Computed values

## asymmetrical tilt boundary (0 1 -1)/(-5 8 -3) in face-centered cubic rhodium, tilt axis [111], misorientation 38.2°
DFT (r2SCAN) results
remark: not checked against measurements
interfacial energy of the grain boundary: 1.56 J/m²

## asymmetric 61.9° grain boundary (1 -5 5)/(-7 -1 1) (Σ17) in bcc Mo
RPBE results
remark: not checked against measurements
interfacial energy of the grain boundary: 1.77 J/m²

## Σ79 (11 1 6)[11-2] symmetric tilt grain boundary in bcc W
RPBE results
remark: the same calculation in r2SCAN missed its lab check
specific grain boundary energy: 2.706 J/m²

## Σ3 (110) twist grain boundary in CsCl-type IrAl
RPBE results
remark: not checked against measurements
specific grain boundary energy: 0.592 J/m²